{"formula": "trigonal Al4YBN6", "sg": "P3m1, No. 156", "xc": "PBE", "remark": "doubtful", "mean electron mass [electron masses]": 0.46}
{"formula": "cubic PbZrBa2O6", "sg": "Fm-3m, No. 225", "case": "-1% biaxial strain in the (001) plane", "xc": "r2SCAN+rVV10", "remark": "doubtful", "mean electron mass [electron masses]": 0.37}
{"formula": "trigonal Cd5PbSe6", "sg": "P3m1, No. 156", "xc": "revPBE", "mean electron mass [electron masses]": 0.18}
{"formula": "rhombohedral HfMg2GeO6", "sg": "R3, No. 146", "case": "+1.5% biaxial strain in the (0001) plane", "xc": "PBE", "mean electron mass [electron masses]": 0.44}